Computed values

N substituting for O, with F added, near the a-SiO2/a-InGaZnO4 interface, within non-crystalline InGaZnO4, 1.3 Å from interface no. 1; r2SCAN meta-GGA (remark: one site in one model; its depth differs with its charge; not checked against measurements); binding energy (positive if bound) relative to interstitial F 5.1 Å into the amorphous InGaZnO4 (Fermi level at the CBM of amorphous InGaZnO4) -0.01 eV